diamond cubic Si (Fd-3m), C on Si's site next to Zn on Si's site, charge -1, spin 1/2, about Cs symmetry, nucleus: Si with 4 Si at 2.36 to 2.38 Å, 3.9 Å from the atom with the most spin, mean of 2 alike; r2SCAN on HSE06 geometries (remark: the isotropic part lacks core polarization); isotropic HFCC of ²⁹Si -20.0 MHz; silicon-29 dipolar hyperfine coupling constant (A∥ − A_iso)/2 -4.49 MHz